Calculated properties

Calculations on a neutral vacant scandium site (site 1 of 3) in rhombohedral Sc5N4 [R-3m, rhombohedral] (36-site supercell) with DFT-LDA yield a near-Fermi-level density of states (DOS, window half-width ≈ 0.4 eV) of 0.213 states/eV per atom. Calculations on monoclinic Cd3HgS4 [Pm, monoclinic] with PBEsol+D3(BJ) yield a calculated maximum gap around the Fermi energy of 0.760 eV and a calculated energy of the lowest unoccupied state relative to the highest occupied state of 0.760 eV. Calculations on trigonal AgCu3Al2 (11-20) [P3m1, trigonal] (film 6.9 angstroms in thickness) with DFT (PBEsol) yield an electron work function of 4.31 eV. Calculations on RuIr3Co [C2/m] with r2SCAN meta-GGA yield a calculated band gap of 0.00 eV. Calculations on monoclinic AgGa2Al3 (010) [C2/m, monoclinic] (film 4.3 angstroms in thickness) with mBEEF (remark: doubtful: it includes the strain energy of another functional's geometry) yield a specific surface energy of 0.86 J/m². With r2SCAN+rVV10, we obtain for a cobalt-for-palladium substitution (4-fold site) in trigonal palladium silicide [P31m, trigonal] (1 out of 18) an energy of substitution of 0.94 eV. Calculations on tetragonal CuHf2Bi3 [P-4m2, tetragonal] with r2SCAN meta-GGA yield a cell length a of 4.025 Å and a unit cell dimension c of 8.718 Å. Calculations on tetragonal TaMoN (110) [P4/nmm, tetragonal] (film 8.7 angstroms in thickness) with r2SCAN meta-GGA yield a mean nearest-neighbor separation of 2.148 Å, a distance between the top and bottom atomic planes of the slab of 6.729 Å and a smallest interatomic separation of 2.076 Å. Calculations on tetragonal Y5SiSe4 [I4/m, tetragonal] with HSE06 hybrid DFT yield a near-Fermi-level density of states (DOS, window half-width ≈ 0.4 eV) of 0.359 states/eV per atom. Calculations on Co substituting for Ir (4-fold site) in Mg2Ir5AlB2 [P4/mbm] (1 in 20) with HSE06 hybrid DFT yield a near-Fermi-level density of states (DOS, window half-width ≈ 0.4 eV) of 0.205 states/eV per atom. Calculations on a ruthenium-for-iridium substitution in cubic NaBaIrH6 [F-43m, cubic] (1 out of 4) with MS0 yield a net spin magnetic moment per cell of 1 μB and a largest local spin magnetic moment μ_spin of 0.924 μB. Calculations on cubic MnAu2Zn [Fm-3m, cubic] with DFT (PBEsol) yield a cell length a of 6.266 Å, a ρ of 13.88 g/cm3, a mean nearest-neighbor separation of 2.713 Å and an average distance between Mn and its 8 nearest neighbours of 2.713 Å.